| crystal | space group | case | theory | minimum optical phonon frequency ω_min at the Γ point (imaginary modes negative) [cm⁻¹] |
|---|---|---|---|---|
| RhPt | R-3m | +1.6% biaxial strain in the (0001) plane | PET-MAD-S 1.6 (machine-learned potential) | 133.2 |
| 2H-SiC | - | biaxially strained by +0.75% in the (0001) plane | EDIP (force field) | 301.5 |